Calculations on orthorhombic CaMg2CrSe4 (No. 69) with PBEsol+DMFT (remark: not the ground state) yield a calculated bandgap of 0.00 eV. With SCAN, we obtain for rutile MoO2 (P42/mnm) (remark: doubtful: the cells may differ in a second way, such as a distortion that only some of them made, so their differences needn't come from the stated change) a mean density of states in a window of roughly ±0.2 eV centred on E_F of 0.194 states/eV per atom, a DOS spin polarization near E_F of 100 % and a maximum site-projected spin moment of 1.854 μ_B. With LDA, we obtain for monoclinic Ag2FeSiS4 (No. 7) (↑↑↓↓) a total magnetic moment per atom of 0.00 μB/atom. With LDA, we obtain for monoclinic Ti4Ni4GeSi3 (No. 6) (+0.5% strain applied along the [100] axis) a calculated bandgap of 0.00 eV.